DFT results

compound & space group & case & functional & ionization potential [eV] & experiment \\
\hline
galena (lead sulphide) & Fm$\bar{3}$m & (110) slab, 12.5-Å-thick slab & HSE06@PBE & 4.9 & PbS (Fm-3m): ionisation energy 5 eV (photoemission threshold) \\
scandium thiophosphate & P$\bar{1}$ & freestanding sheet, 1 ML & r2SCAN+D3(BJ) & 6.8 & - \\